formula; space group; case; theory; remark; result
the reaction Ni(CO)2* → Ni(CO)* + CO* on Si-terminated NiSi2(111) precovered with 15.6 Ni per nm²; -; 1.15 nm² cell; RPBE//rev-vdW-DF2; this method puts whole depositions too far uphill; reaction energy (each species adsorbed separately) 0.03 eV
bare Si0.5Ge0.5(100), with buckled dimers (p(2×2)); -; Xe atom (no bond to the surface) of reacted XeF2 (split into Xe (with no bond to the surface) and 2 × F (on Si)), coverage 0.82 per nm²; r2SCAN on r2SCAN+rVV10 geometries; "one random arrangement of the alloy; other products may be lower"; "Bader charge of Xe (ground state) 0.01 e; Bader charge of Xe (with the core hole, counting its charge) 0.92 e; adsorbate's gain of Bader electrons with the core hole (which overstates the charge transfer) 0.09"
thermal ALD of IrAl on Al/Ir-terminated IrAl(110) from Ir(Me-amd)(CO)2, then Al(CH3)3; -; doses: 10 Pa for 2 s then 100 Pa for 10 s, with 5 s purges, Me-amd: N,N'-dimethylacetamidinate; a mean-field microkinetic model on RPBE//rev-vdW-DF2 (worse than guessing on published processes); "this model missed its lab check; growth from the precursor alone may be false; the precursor already loosens a ligand as it lands; the model has no sink for the precursor's carbon, so any that stays limits growth; unlimited, CVD-like growth from an endless supply of gas, off the film's composition, with solid C favoured"; net Ir growth per cycle (300 °C) 58 atoms/nm²
amorphous Ga2O3; -; "Ga atom (bonded to 4 O; 3.96 Å from the defect) at an O vacancy (charge 0; the missing O was bonded to 3 Ga; nearest metals Ga at 1.6 Å, Ga at 1.6 Å, Ga at 2.7 Å, Ga at 3.1 Å and Ga at 3.6 Å)"; r2SCAN; "such values missed their lab check; a learned potential made the glass"; "quadrupole coupling C_Q of ⁷¹Ga -24.6 MHz; field-gradient asymmetry η 0.76"
beta-Si3N4; -; Ir on the Si site (IrSi), charge -2, spin 1/2, about C1 symmetry, nucleus: Si with 4 N at 1.64 to 1.76 Å, 3.12 Å from the atom with the most spin; HSE06; "the ground state is unsure; the isotropic part lacks core polarization"; "principal ²⁹Si hyperfine value (smallest in size) 5.43 MHz; principal ²⁹Si hyperfine value (middle in size) 8.44 MHz; principal ²⁹Si hyperfine value (largest in size) 9.38 MHz"
AlF3; -; recoiling Al atom, α-AlF3 structure, bonded to 6 F, 176-atom cell at 0 K, kicked about 3° off [0001], 52° from pointing at a bonded neighbour, on a line that passes 1.4 Å from the F atom 1.1 Å ahead, one trajectory after a recoil of 9.09 eV; HSE06 on r2SCAN geometries; not checked against measurements; energy stored in the relaxed damage 5.42 eV
hexagonal La2O3; -; Al on the La site (AlLa), charge -1, spin 1/2, about Cs symmetry, nucleus: La with 7 O at 2.35 to 2.70 Å, 8.62 Å from the atom with the most spin; HSE06; the cell is far too small for this state; "net spin on the atom (in its Voronoi cell) 0.003 electrons; net d spin on the atom (in its PAW sphere) 0.002 electrons; net f spin on the atom (in its PAW sphere) 0.001 electrons"
Si(001)/SiO2 interface; -; Si dangling bond (backed by three Si, a centre of the Pb family) with added H near the interface, Si side of interface 1, d = 1.0 Å; r2SCAN; "one site in one model; shallow levels aren't counted; a lower structure may be missing"; stable charge across the gap of Si 0.00 e
CuAl2; I4/mcm; zirconium atoms randomly occupying aluminum lattice sites, 2.9 defects per 100 lattice sites, i.e. 4% of the Al sublattice; PBEsol; many defects may have changed form on relaxing; "shortest distance from Zr to the nearest Zr 3.62 Å; shortest distance from Zr to the nearest Cu 2.65 Å; shortest distance from Zr to the nearest Al 2.70 Å; shortest distance from Cu to the nearest Cu 2.38 Å; shortest distance from Cu to the nearest Al 2.36 Å; shortest distance from Al to the nearest Al 2.56 Å"
non-crystalline In–Ga–Zn oxide with [In]:[Ga]:[Zn] = 1:3:6; -; O atom (bonded to 1 In and 3 Zn at 1.98 to 2.18 Å), defect-free, melt-quenched sample 8; r2SCAN; "such values missed their lab check; a learned potential made the glass"; "quadrupole coupling C_Q of ¹⁷O 4.89 MHz; field-gradient asymmetry η 0.43"
reaction CoCp2* + H* → Co(Cp)* + CpH* on Co(0001); -; -; RPBE//rev-vdW-DF2; this method puts whole depositions too far uphill; reaction energy (each species adsorbed separately) -0.23 eV
gaseous SiMe3(NiPr2); -; name: (diisopropylamino)trimethylsilane; binary-encounter-Bethe (BEB) theory on G0W0 levels//ωB97X-D3(BJ); not checked against measurements; "electron-impact ionization rate coefficient (Maxwellian electrons, kT = 2 eV) 8.1e-16 m³/s; electron-impact ionization rate coefficient (Maxwellian electrons, kT = 3 eV) 6.5e-15 m³/s; electron-impact ionization rate coefficient (Maxwellian electrons, kT = 5 eV) 4.3e-14 m³/s; electron-impact ionization rate coefficient (Maxwellian electrons, kT = 10 eV) 2.3e-13 m³/s"
monoclinic ZrO2; P21/c; Cl on O's site next to F on O's site, charge +1, spin 1/2, on the O site with 3 Zr at a mean 2.09 Å and the O site with 3 Zr at a mean 2.09 Å, about C1 symmetry, nucleus: Zr with 5 O at 2.11 to 2.21 Å, 1 F at 2.30 Å and 1 Cl at 2.45 Å, with the most spin; PBEsol on HSE06 geometries; "hardly checked against measurements for such a metal; the orbital term is left out, and may be large; the isotropic part lacks core polarization"; axial ⁹¹Zr hyperfine coupling b (A∥ = a + 2b) 10.4 MHz
adsorbed SiH3SiHSiH3 on the silicon-terminated (10-12) surface of TaSi2 already bearing 3.9 N(CH3)2 per square nanometer; -; simulation cell of 1.53 nm² in the surface plane; rev-vdW-DF2; "the layer rearranges into a higher form than its reference, and a lower one may exist; an adsorbed state may be short-lived"; "net Bader charge on the adsorbate -0.71 e; work function change on adsorption 0.29 eV; highest harmonic wavenumber of the adsorbate 2143 cm-1"
MgF2(110); -; ligand transfer F* + SiCl4 → Cl* + SiFCl3, which hands Cl to a top Mg atom (originally bonded to 5 F), 1.58 nm² cell; HSE06-D3(BJ)//r2SCAN+rVV10; "not checked against measurements; the ligand ends on another atom"; reaction energy (from the most strongly bound state found to the separated products) 0.98 eV
In-Ga-O in the amorphous phase (In:Ga at. ratio 3:1); -; O atom (neighbours Ga at 1.81 Å (which has 4 O), Ga at 1.87 Å (5 O), In at 2.20 Å (6 O)), pristine structure from quench run 5, 1 eV line broadening, absolute energy scale set by the measured peak of ZnO; LAK with a full core hole on r2SCAN geometries; "not checked against measurements; a learned potential made the glass"; "peak cross-section of the O K-edge absorption (1st of 3 peaks) 1.14 Mb; peak cross-section of the O K-edge absorption (2nd of 3 peaks) 0.74 Mb; peak cross-section of the O K-edge absorption (3rd of 3 peaks) 0.73 Mb"